TiMoRu2 (space group P4/mmm), -0.8% biaxial strain in the (100) plane
functional: TPSS
remark: doubtful: the average over energy may be far from the value at the Fermi level itself, and can even change the other way
near-Fermi-level density of states (DOS, window half-width ≈ 0.2 eV): 0.741 states/eV per atom

Ni2AgCu2Al5 (space group #12), ε_biax = +2.4% in the (010) plane, all other strains zero
functional: DFT-PBEsol
near-Fermi-level density of states (DOS, window half-width ≈ 0.2 eV): 0.300 states/eV per atom
average in-plane normal stress (+ tensile, − compressive): 6.278 GPa

LaRuSi2 (space group #63)
functional: DFT (r2SCAN)
near-Fermi-level density of states (DOS, window half-width ≈ 0.2 eV): 0.679 states/eV per atom

V6Al2C (space group Immm)
functional: DFT-PBEsol
near-Fermi-level density of states (DOS, window half-width ≈ 0.2 eV): 0.713 states/eV per atom

NbWIrCu (space group Pmm2)
functional: DFT (r2SCAN)
near-Fermi-level density of states (DOS, window half-width ≈ 0.2 eV): 0.588 states/eV per atom
Fermi velocity averaged over the Fermi surface: 4.454 10⁵ m/s

cubic SrVO3 (space group Pm-3m), +2.25% shear strain between [110] and [001]
functional: DFT-PBEsol
near-Fermi-level density of states (DOS, window half-width ≈ 0.2 eV): 0.322 states/eV per atom

Ag8Pd (space group #164)
functional: DFT (LDA)
near-Fermi-level density of states (DOS, window half-width ≈ 0.2 eV): 0.303 states/eV per atom

CrB-type scandium monosilicide (space group #63), (100) biaxial strain, ε = +3%
functional: HSE12s
near-Fermi-level density of states (DOS, window half-width ≈ 0.2 eV): 0.427 states/eV per atom
Fermi velocity averaged over the Fermi surface: 5.617 10⁵ m/s